[LAK on r2SCAN geometries] amorphous InGaZnO4, In atom (bonded to 5 O at 2.02 to 2.55 Å), defect-free, quenched sample 3 (remark: such values missed their lab check, which had only other elements; a learned potential made the glass): nuclear quadrupole interaction constant C_Q(¹¹⁵In) = -121 MHz